Within r2SCAN+rVV10, TlPdInCl6 (P312) is found to have an in-plane (ab) hole effective mass of 3.9 m_e and a m_h* (∥ c) of 3.4 m_e. C12H32CuLi2O18 (P1) was studied in r2SCAN+rVV10, where its hole effective mass at 23° from the normal to the ac plane equals 10 m_e and its valence-band hole effective mass at an angle of 5° to a equals 44 m_e.